Simulation summary

PBEsol+DMFT gives V6N (P-31m) (on the lattice of Mn6N) a calculated energy band gap of 0.00 eV.